Calculated properties

- CrOsSb3As (Pm): DFT (PBEsol) lattice parameter a 5.841 Å, b-axis lattice constant 3.126 Å, unit-cell parameter c 6.629 Å, density 9.363 g/cc, average nearest-neighbor distance 2.564 Å, mean separation ⟨d⟩ between chromium and its 6 closest neighbors 2.614 Å
- LaYAl2O6 (Imm2): DFT (r2SCAN) lattice parameter a 5.297 Å, b-axis lattice constant 7.481 Å, unit-cell parameter c 5.318 Å
- WSSe (P-3m1), neutral W vacancy, 24-atom cell: DFT (PBEsol) (remark: doubtful: the moment doesn't fit the electron count, so bands are partly filled on this k-mesh) net magnetic moment of the simulation cell (spin only) 0.999 Bohr magnetons, largest on-site spin moment 0.101 Bohr magnetons
- D022 tantalum trialuminide (I4/mmm): DFT (PBEsol) lattice parameter a 3.830 Å, unit-cell parameter c 8.504 Å; vs expt.: a = 3.85 Å (TiAl3 type (DO22))
- scotlandite (lead(II) sulfite), (010) slab, thickness t = 5.3 Å: DFT (PBEsol) valence band maximum below the vacuum level 6.19 eV
- GaTi2C MAX phase, neutral vacant Ga site, supercell of 32 atoms: DFT (PBEsol) electronic density of states near the Fermi level (within about 0.4 eV) 0.475 states/eV per atom
- HfTiO4 (I41/a): DFT (PBE) average high-frequency dielectric constant 5.765, mean long-wavelength refractive index 2.401, birefringence (ne − no) -0.205; vs expt.: HfTiO4 (orthorhombic, Pbcn): refractive index 2.2 (film, at 550 nm, annealed, XPS Hf:Ti 0.38:0.62)
- beta′-AgZn: DFT (PBE) lattice parameter a 3.179 Å; vs expt.: a = 3.156 Å (CsCl type)